OH-terminated α-cristobalite SiO2(101) with 4.9 OH nm⁻² as single silanols, reaction O-Al(iBu)2* + H2O → O-Al(iBu)(OH)* + isobutane (co-reactant's ligand exchange; following O-H* + Al(iBu)3 → O-Al(iBu)2* + isobutane; the grafted Al is bonded to one O and one OH of the surface), in-plane supercell area of 1.63 nm²
functional: r²SCAN+rVV10
remark: this method missed its lab check on barriers
activation energy from the adsorbed state: 0.60 eV
E(TS) − E(separated reactants): -0.37 eV
reverse energy barrier from the product state before desorption: 1.11 eV